Computed values

r2SCAN+rVV10 run on Pt(MeCp)Me3 adsorbed on 4H-SiC(0001), with one H on each top Si atom, coverage 1.02 per nm², intact finished: minimum nonbonded H(ads)···H(surf) distance = 2.31 Å
r2SCAN+rVV10 run on RuCp2 adsorbed on β-Si3N4(10-10) with 4.5 NH2 and 4.5 NH per nm², coverage 0.76 per nm², intact finished: minimum nonbonded H(ads)···H(surf) distance = 2.03 Å, largest Δd(Ru-C) on adsorption = 0.011 Å
r2SCAN+rVV10 run on CH₄ on Ge(111) whose top Ge atoms each carry one H, coverage 0.80 per nm², intact finished: minimum nonbonded H(ads)···H(surf) distance = 2.61 Å, largest Δd(C-H) on adsorption = 0.001 Å